Relaxed structures from a DFT study of a free-standing (100) film of 8 cation layers cut from tetragonal (P42/nmc) ZrO2; indexed on a 3.6 × 3.6 × 5.2 Å cell, with 5 H2O taken up on each face per 37 Å² cell

They can include metastable forms, forms that only their symmetry keeps from distorting, and reference structures, such as a clean host or a free molecule. Many lattices were held, and may come from another functional. Learned potentials proposed many of the starting structures, and made any amorphous part.

A film (20 H, 42 O and 16 Zr atoms), relaxed in r2SCAN+rVV10:
78
Lattice="5.2038 0 0 0 7.1895 0 0 0 36" pbc="T T F"
H 3.677 6.324 6.993
O 4.053 6.603 7.831
H 4.476 5.798 8.227
H 4.759 0.996 8.6
H 0.34 3.783 9.008
H 2.795 7.053 9.094
O 0.028 1.597 9.199
O 4.953 4.528 9.203
H 0.871 1.112 9.389
H 4.071 4.109 9.408
H 2.585 2.543 9.483
O 2.279 0.265 9.815
O 2.56 3.457 9.8
H 0.57 5.229 10.608
H 4.427 1.73 10.732
O 1.064 5.349 11.456
O 3.941 1.761 11.596
Zr 2.418 0.026 11.818
Zr 2.419 3.594 11.842
O 3.589 5.42 11.847
O 1.362 1.826 11.966
Zr 4.95 5.401 13.349
O 3.666 0.165 13.543
Zr 5.153 1.802 13.521
O 3.668 3.439 13.512
O 1.047 7.012 13.488
O 1.049 3.785 13.555
O 1.492 1.791 15.163
O 4.152 5.384 15.245
Zr 2.584 0.008 15.366
O 4.099 1.824 15.411
Zr 2.573 3.601 15.364
O 1.615 5.41 15.557
O 1.048 0.069 17.133
Zr 5.177 1.804 17.136
O 1.05 3.539 17.107
O 3.648 3.677 17.144
Zr 0.011 5.398 17.084
O 3.653 7.133 17.132
O 4.157 1.804 18.916
O 1.558 5.395 18.883
O 4.178 5.412 18.944
Zr 2.613 -0.001 18.954
O 1.575 1.808 18.981
Zr 2.615 3.608 18.955
O 3.673 0.032 20.738
Zr 0.039 1.802 20.701
O 1.063 3.612 20.72
O 3.67 3.596 20.731
Zr 0.027 5.395 20.694
O 1.065 7.181 20.711
O 1.637 1.799 22.462
O 1.65 5.391 22.47
O 4.205 5.398 22.544
O 4.212 1.837 22.556
Zr 2.69 3.587 22.588
Zr 2.69 7.188 22.585
Zr 0.224 1.785 24.238
O 1.215 3.599 24.19
Zr 0.219 5.388 24.211
O 1.222 7.183 24.164
O 3.848 0.017 24.416
O 3.848 3.594 24.471
H 3.367 0.097 25.287
H 3.303 3.765 25.273
O 0.32 1.59 26.247
O 0.119 5.496 26.261
H 1.783 0.742 26.647
H 0.147 6.403 26.598
H 1.649 4.791 26.715
O 2.657 0.303 26.8
O 2.595 4.5 26.78
H 3.108 5.32 26.855
H 5.04 2.048 26.956
H 3.132 0.938 27.362
H 3.263 3.305 27.729
O 3.74 2.543 28.148
H 4.039 2.849 29.007

A film (20 H, 42 O and 16 Zr atoms), relaxed in r2SCAN+rVV10:
78
Lattice="5.2038 0 0 0 7.1895 0 0 0 36.1" pbc="T T F"
H 3.699 2.734 7.01
O 4.076 3.011 7.848
H 4.492 2.203 8.247
H 4.776 4.595 8.619
H 0.339 0.187 9.037
H 2.821 3.465 9.107
O 4.952 0.933 9.227
O 0.045 5.194 9.22
H 4.069 0.518 9.429
H 0.888 4.71 9.408
H 2.578 6.141 9.499
O 2.304 3.864 9.829
O 2.548 7.055 9.819
H 0.578 1.651 10.627
H 4.436 5.342 10.75
O 1.073 1.775 11.473
O 3.948 5.378 11.613
Zr 2.426 3.617 11.832
O 3.596 1.812 11.867
Zr 2.426 7.184 11.863
O 1.371 5.405 11.988
Zr 4.957 1.805 13.369
O 1.05 0.189 13.55
O 1.065 3.41 13.532
O 3.674 3.76 13.544
Zr 5.16 5.392 13.542
O 3.676 7.03 13.545
O 1.499 5.402 15.177
O 4.154 1.811 15.261
Zr 2.576 3.591 15.377
O 4.106 5.383 15.432
Zr 2.589 7.186 15.381
O 1.617 1.785 15.583
O 3.646 0.073 17.137
Zr 0.01 1.792 17.109
O 1.046 3.665 17.089
O 3.669 3.523 17.166
Zr 5.175 5.404 17.163
O 1.064 7.127 17.193
O 1.536 1.861 18.908
Zr 2.628 3.585 18.937
O 4.134 5.463 18.935
Zr 2.589 0.007 18.993
O 4.157 1.724 18.964
O 1.553 5.323 19.012
O 0.982 0.012 20.517
Zr 0.011 1.801 20.72
O 3.697 3.603 20.669
Zr 0.023 5.396 20.724
O 3.649 7.175 20.84
O 1.1 3.585 20.925
O 1.55 1.608 22.551
O 4.128 1.956 22.557
Zr 2.644 3.594 22.558
O 4.129 5.226 22.556
O 1.535 5.577 22.569
Zr 2.848 7.18 22.733
O 1.23 3.581 24.113
Zr 0.175 1.801 24.238
O 4.209 7.174 24.234
Zr 0.175 5.368 24.268
O 3.857 3.608 24.487
O 1.528 0.021 24.628
H 3.369 3.644 25.351
H 2.023 0.146 25.474
O 0.054 1.931 26.282
O 0.297 5.12 26.271
H 0.024 2.845 26.601
H 3.737 1.28 26.672
H 1.714 4.277 26.694
O 2.853 0.864 26.874
O 2.557 3.793 26.882
H 4.985 5.521 26.993
H 2.262 1.611 27.065
H 3.03 4.394 27.481
H 3.315 6.784 27.853
O 3.731 5.976 28.251
H 4.106 6.253 29.09

A film (20 H, 42 O and 16 Zr atoms), relaxed in r2SCAN+rVV10:
78
Lattice="5.2038 0 0 0 7.1895 0 0 0 36.2" pbc="T T F"
H 3.737 6.194 6.978
O 4.085 6.474 7.828
H 4.553 5.685 8.207
H 4.849 0.856 8.536
H 0.496 3.68 8.929
O 0.117 1.463 9.132
O 5.1 4.412 9.138
H 2.798 6.875 9.095
H 0.942 0.958 9.357
H 4.231 3.97 9.356
H 2.766 2.421 9.456
O 2.273 0.062 9.824
O 2.757 3.33 9.787
H 0.697 5.004 10.612
H 4.525 1.488 10.66
O 4.052 1.475 11.533
O 1.174 5.081 11.472
Zr 2.599 3.463 11.828
Zr 2.567 7.078 11.812
O 3.722 5.354 11.897
O 1.477 1.76 12.004
O 3.95 3.27 13.38
Zr 5.094 5.264 13.414
O 1.23 6.837 13.401
Zr 0.081 1.66 13.52
O 3.855 0.093 13.66
O 1.344 3.748 13.678
O 1.426 1.579 15.115
O 4.002 5.142 15.166
Zr 2.62 3.527 15.369
Zr 2.666 7.122 15.394
O 3.994 1.913 15.546
O 1.463 5.47 15.65
O 1.324 3.348 16.996
O 3.968 6.983 16.998
Zr 0.057 5.361 17.147
Zr 5.191 1.766 17.219
O 1.346 0.191 17.358
O 3.915 3.763 17.362
O 3.893 1.63 18.841
O 1.258 5.203 18.843
Zr 2.616 3.627 18.985
Zr 2.546 0.032 19.055
O 1.281 2.045 19.207
O 3.84 5.601 19.203
O 1.142 7.112 20.554
O 3.819 3.483 20.655
Zr 5.188 1.866 20.833
Zr 5.141 5.46 20.807
O 3.807 0.251 21.036
O 1.182 3.816 21.085
O 1.26 1.647 22.523
O 3.954 5.301 22.542
Zr 2.523 3.735 22.683
Zr 2.714 0.131 22.787
O 3.857 2.124 22.82
O 1.375 5.747 22.802
O 1.127 3.634 24.198
O 4.085 0.041 24.304
Zr 0.005 1.932 24.373
Zr 0.037 5.507 24.39
O 1.43 0.314 24.729
O 3.757 3.918 24.668
H 3.285 3.906 25.542
H 1.907 0.393 25.589
O 5.052 2.065 26.414
O 0.333 5.333 26.377
H 5.044 2.974 26.745
H 3.578 1.427 26.843
H 1.665 4.438 26.843
O 2.709 0.985 27.059
O 2.491 3.934 27.068
H 5.013 5.711 27.106
H 2.108 1.716 27.269
H 2.962 4.541 27.664
H 3.257 6.903 27.992
O 3.727 6.115 28.371
H 4.073 6.395 29.222

A film (20 H, 42 O and 16 Zr atoms), relaxed in r2SCAN+rVV10:
78
Lattice="5.2038 0 0 0 7.1895 0 0 0 35.7" pbc="T T F"
H 1.775 5.57 6.983
O 2.093 5.258 7.832
H 2.21 6.072 8.438
H 0.244 1.931 8.731
O 5.122 1.019 8.827
H 1.253 4.185 8.788
H 3.304 4.25 8.87
H 0.758 0.55 9.025
H 3.209 0.45 9.061
O 2.438 0.002 9.446
O 0.956 3.517 9.456
H 5.169 3.687 9.59
O 3.649 3.898 9.704
H 4.483 1.53 10.462
H 4.304 5.39 10.534
O 3.947 1.692 11.271
Zr 2.4 3.458 11.329
O 4.251 5.942 11.334
O 1.364 1.76 11.522
O 1.592 5.309 11.565
Zr 2.441 7.155 11.562
O 3.614 3.63 13.004
Zr 5.116 1.779 13.14
Zr 5.196 5.357 13.156
O 0.976 7.177 13.231
O 3.594 0.114 13.277
O 0.988 3.562 13.288
O 4.126 5.333 14.947
Zr 2.544 0 15.038
O 1.529 1.776 15.003
O 4.134 1.954 14.982
Zr 2.579 3.594 14.951
O 1.521 5.413 14.985
O 3.636 0.014 16.745
O 1.032 3.608 16.708
O 1.031 0.011 16.841
Zr 5.19 1.819 16.759
O 3.639 3.645 16.803
Zr 5.174 5.396 16.758
Zr 2.575 0.018 18.619
O 4.137 1.739 18.559
O 1.531 1.884 18.592
Zr 2.615 3.615 18.561
O 1.531 5.342 18.575
O 4.133 5.497 18.577
O 0.974 0.012 20.139
Zr 0.008 1.818 20.342
O 3.692 3.599 20.289
Zr 0.002 5.414 20.342
O 3.639 0.043 20.465
O 1.089 3.628 20.551
O 1.531 1.633 22.151
O 4.117 1.986 22.195
Zr 2.632 3.619 22.178
O 4.119 5.257 22.163
O 1.533 5.604 22.216
Zr 2.839 0.021 22.36
O 1.222 3.597 23.739
O 4.2 0.003 23.861
Zr 0.164 1.83 23.866
Zr 0.166 5.395 23.89
O 3.846 3.663 24.111
O 1.521 0.074 24.253
H 3.361 3.694 24.975
H 2.013 0.194 25.102
O 0.023 1.968 25.908
O 0.303 5.158 25.893
H 5.201 2.883 26.225
H 3.716 1.318 26.304
H 1.711 4.313 26.325
O 2.834 0.9 26.51
O 2.553 3.829 26.517
H 4.99 5.561 26.613
H 2.244 1.646 26.705
H 3.026 4.432 27.115
H 3.311 6.819 27.484
O 3.735 6.014 27.879
H 4.11 6.293 28.717
